Calculated properties

Compound; Space group; Case; Method; Result
Mg6MnO8; Fm-3m; at 600 K; r2SCAN+U; "lattice thermal conductivity 8.1 W m⁻¹ K⁻¹; lattice thermal conductivity without isotope scattering 8.2 W m⁻¹ K⁻¹; lattice thermal conductivity at a grain size of 100 nm 6.2 W m⁻¹ K⁻¹; phonon thermal diffusivity Dph 2.1 mm²/s; isochoric heat capacity Cv 3.89 MJ/(m³ K); anharmonic phonon linewidth as a percentage of phonon frequency (weighted by heat capacity) 2.2"
GdRuO4; C2/c, No. 15; 300 K; DFT (r2SCAN); "κph ∥ a 8.2 W m⁻¹ K⁻¹; LTC along the b-axis 6.4 W m⁻¹ K⁻¹; lattice thermal conductivity κl in the c direction 8.6 W m⁻¹ K⁻¹"
ZnIn2Se4; P-42m, No. 111; 300 K; r2SCAN+rVV10; "κph ∥ a 6.2 W m⁻¹ K⁻¹; LTC along the b-axis 6.2 W m⁻¹ K⁻¹; lattice thermal conductivity κl in the c direction 5.9 W m⁻¹ K⁻¹"
Ba2CaCuCr2F14; C2/c, No. 15; 300 K; r2SCAN+U; "κph ∥ a 1.1 W m⁻¹ K⁻¹; LTC along the b-axis 1.5 W m⁻¹ K⁻¹; lattice thermal conductivity κl in the c direction 1.2 W m⁻¹ K⁻¹"
monoclinic La2Ti2O7; -; 300 K; DFT (r2SCAN); "lattice thermal conductivity 1.9 W m⁻¹ K⁻¹; lattice thermal conductivity without isotope scattering 1.9 W m⁻¹ K⁻¹; lattice thermal conductivity at a grain size of 100 nm 1.7 W m⁻¹ K⁻¹; phonon thermal diffusivity Dph 0.74 mm²/s; isochoric heat capacity Cv 2.55 MJ/(m³ K); anharmonic phonon linewidth as a percentage of phonon frequency (weighted by heat capacity) 3.7"
Y2FeAlO6; P21/c; at 600 K; r2SCAN+U; "lattice thermal conductivity 3.8 W m⁻¹ K⁻¹; lattice thermal conductivity without isotope scattering 3.8 W m⁻¹ K⁻¹; lattice thermal conductivity at a grain size of 100 nm 3.1 W m⁻¹ K⁻¹; phonon thermal diffusivity Dph 1.1 mm²/s; isochoric heat capacity Cv 3.56 MJ/(m³ K); anharmonic phonon linewidth as a percentage of phonon frequency (weighted by heat capacity) 4.2"
SrLa2Te4; I-42d, No. 122; 600 K; r2SCAN+rVV10; "κph ∥ a 0.72 W m⁻¹ K⁻¹; LTC along the b-axis 0.72 W m⁻¹ K⁻¹; lattice thermal conductivity κl in the c direction 0.75 W m⁻¹ K⁻¹"
SrZr3O4F6; Fm-3m; at 300 K; DFT (r2SCAN); "lattice thermal conductivity 3.2 W m⁻¹ K⁻¹; lattice thermal conductivity without isotope scattering 3.2 W m⁻¹ K⁻¹; lattice thermal conductivity at a grain size of 100 nm 2.7 W m⁻¹ K⁻¹; phonon thermal diffusivity Dph 1.1 mm²/s; isochoric heat capacity Cv 2.85 MJ/(m³ K); anharmonic phonon linewidth as a percentage of phonon frequency (weighted by heat capacity) 2.2"